Task: estimate the r2SCAN+rVV10 result for an O vacancy in the interface region of SiO2 on Si(001), model 3 (0.9 Å into the Si from interface 1, total charge 0, reaction: among the atoms of Si-Si + NH3, a step that breaks N-H and forms Si-H) (remark: one path at one site in one model; not checked against measurements).
Answer: energy change from the isolated neutral site and gaseous NH3 to the initial state -0.57 eV and EFS − E(site⁰) − E(NH3, gas) -0.94 eV